orthorhombic As3In7NP3 in Imm2, no. 44, neutral In vacancy (V_In) (site 6 of 7), 28-atom host supercell / sX-LDA (remark: doubtful: the moment doesn't fit the electron count, so bands are partly filled on this k-mesh) / theoretical gap between the highest occupied and lowest unoccupied levels: 0.000 eV / M_tot per cell: 2 μ_B / largest local magnetic moment (spin contribution): 0.812 μ_B
tetragonal intermetallic UIrGa5 in P4/mmm, no. 123, substitutional Si impurity at the Ga site (Si_Ga) (12-fold site), 1 out of 20 / HSE06 / theoretical gap between the highest occupied and lowest unoccupied levels: 0.000 eV
alpha-PbO2 in Pbcn / rSCAN / theoretical gap between the highest occupied and lowest unoccupied levels: 0.000 eV
rhombohedral Al7As3Sb4 in R3m, no. 160, neutral Sb vacancy (V_Sb) (site 3 of 4), 42-atom host supercell / HSE06 / theoretical gap between the highest occupied and lowest unoccupied levels: 0.000 eV
Ru4Al7Sb in P-1, far pair / r2SCAN+rVV10 / theoretical gap between the highest occupied and lowest unoccupied levels: 0.000 eV
In2Ga5P3Sb4 in P1 / PBEsol / theoretical gap between the highest occupied and lowest unoccupied levels: 0.000 eV
cubic intermetallic WGa4 in Im-3m, no. 229, substitutional Nb impurity at the W site (Nb_W), 1 out of 5 / r2SCAN / theoretical gap between the highest occupied and lowest unoccupied levels: 0.000 eV
Sn5Ge4Si3 in P3m1, Pb substituting for Si (next to 3 Ge and 1 Sn), 1 in 9 / r2SCAN+rVV10 / theoretical gap between the highest occupied and lowest unoccupied levels: 0.000 eV
orthorhombic KInS (potassium indium sulfide) in Cmcm, no. 63, substitutional Se impurity at the S site (Se_S), 1 out of 12 / LDA / theoretical gap between the highest occupied and lowest unoccupied levels: 0.000 eV
ErAgW2O8 in C2/m / r2SCAN0 / theoretical gap between the highest occupied and lowest unoccupied levels: 5.430 eV / largest local magnetic moment (spin contribution): 2.984 μ_B
tetragonal copper cadmium germanium selenide, substitutional Sn impurity at the Se site (Sn_Se), 1 out of 16 / HSE06 / theoretical gap between the highest occupied and lowest unoccupied levels: 0.000 eV
monoclinic Ge4Si5Sn3 in Pm, no. 6, substitutional B impurity at the Si site (B_Si) (site 3 of 5), 1 out of 10 / LDA / theoretical gap between the highest occupied and lowest unoccupied levels: 0.000 eV
trigonal Ge2SSe2Sn in P3m1, no. 156, substitutional Ga impurity at the Sn site (Ga_Sn) (next to 3 S and 3 Se), doped with 25% gallium / HSE06 / theoretical gap between the highest occupied and lowest unoccupied levels: 0.000 eV
hexagonal SrAl2P2 (strontium aluminum phosphide) in P63/mmc, no. 194, substitutional Si impurity at the Al site (Si_Al), 1 out of 12 / r2SCAN50 / theoretical gap between the highest occupied and lowest unoccupied levels: 0.000 eV
Bi2S3Sb2Te3, neutral S vacancy (V_S) (next to 1 Bi and 2 Sb) in a sheet, 20-atom host supercell / HSE06 / theoretical gap between the highest occupied and lowest unoccupied levels: 0.580 eV
Ga4SSeTe2, neutral Ga vacancy (V_Ga) (site 6 of 8) in a sheet, 32-atom host supercell / r2SCAN / theoretical gap between the highest occupied and lowest unoccupied levels: 0.000 eV
Ga5AlNP5 in Pm, In substituting for Ga (site 4 of 5), 1 in 10 / LDA / theoretical gap between the highest occupied and lowest unoccupied levels: 0.167 eV
delafossite CuO2Sc in R-3m, no. 166, substitutional Cd impurity at the Cu site (Cd_Cu), 1 out of 7 / DSH / theoretical gap between the highest occupied and lowest unoccupied levels: 0.000 eV
triclinic As7Ga5In3Sb in P1, no. 1, substitutional Si impurity at the In site (Si_In) (next to 4 As), 1 out of 6 / HSE06 / theoretical gap between the highest occupied and lowest unoccupied levels: 0.000 eV
RbScCr2O8 in C2/m, F substituting for O (site 1 of 3), 1 in 24 / HSE06 / theoretical gap between the highest occupied and lowest unoccupied levels: 2.599 eV / M_tot per cell: 1 μ_B / largest local magnetic moment (spin contribution): 0.805 μ_B
hexagonal gallium telluride in P63/mmc, no. 194, substitutional P impurity at the Ga site (P_Ga), doped with 25% phosphorus / r2SCAN+D3(BJ) / theoretical gap between the highest occupied and lowest unoccupied levels: 0.000 eV
trigonal GaInPSb in P3m1, no. 156, substitutional S impurity at the P site (S_P), 1 out of 9 / optB86b-vdW / theoretical gap between the highest occupied and lowest unoccupied levels: 0.000 eV
trigonal intermetallic Ba2Sr7 in P-31m, no. 162, neutral H at an interstitial site (H_i), 27-atom host supercell / r2SCAN+D3(BJ) (remark: doubtful: the moment doesn't fit the electron count, so bands are partly filled on this k-mesh) / theoretical gap between the highest occupied and lowest unoccupied levels: 0.000 eV
rhombohedral bismuth ferrite in R3c, no. 161, substitutional Cu impurity at the Fe site (Cu_Fe), 1 out of 8 / PBEsol / theoretical gap between the highest occupied and lowest unoccupied levels: 0.000 eV
orthorhombic Sr2PdO4 (strontium palladium oxide) in Pbam, no. 55, substitutional N impurity at the O site (N_O) (next to 1 Pd), 1 out of 16 / PBEsol / theoretical gap between the highest occupied and lowest unoccupied levels: 0.043 eV
K2NiBr5 in I4mm, Se substituting for Br (5-fold site), 1 in 20 / HSE06 / theoretical gap between the highest occupied and lowest unoccupied levels: 0.872 eV / M_tot per cell: 3 μ_B / largest local magnetic moment (spin contribution): 1.227 μ_B
monoclinic YSc5AlN7 (yttrium scandium aluminum nitride) in Cm, no. 8, substitutional P impurity at the N site (P_N) (site 2 of 7), 1 out of 14 / PBEsol (remark: doubtful: it relaxed to a cell whose proportions differ from the given one's by over 8%) / theoretical gap between the highest occupied and lowest unoccupied levels: 0.093 eV
orthorhombic Cd3HgSe4 (cadmium mercury selenide) in Pmn21, no. 31, substitutional As impurity at the Se site (As_Se) (site 1 of 3), 1 out of 16 / optPBE-vdW / theoretical gap between the highest occupied and lowest unoccupied levels: 0.000 eV
beta-B4FeO7, substitutional Mn impurity at the Fe site (Mn_Fe), 1 out of 4 / HSE12 / theoretical gap between the highest occupied and lowest unoccupied levels: 4.974 eV / M_tot per cell: 17 μ_B / largest local magnetic moment (spin contribution): 4.410 μ_B
stannite Cu2HgSiTe4 in I-42m, no. 121, substitutional Sb impurity at the Te site (Sb_Te), 1 out of 16 / r2SCAN / theoretical gap between the highest occupied and lowest unoccupied levels: 0.000 eV
orthorhombic Ge5SiSn2 in Pmm2, no. 25, neutral antisite Sn on the Ge sublattice (Sn_Ge) (site 1 of 5), 32-atom host supercell / HSE06 / theoretical gap between the highest occupied and lowest unoccupied levels: 0.164 eV
orthorhombic HfPtSi (hafnium platinum silicide) in Pnma, no. 62, substitutional Nb impurity at the Hf site (Nb_Hf), 1 out of 8 / HSE06 / theoretical gap between the highest occupied and lowest unoccupied levels: 0.000 eV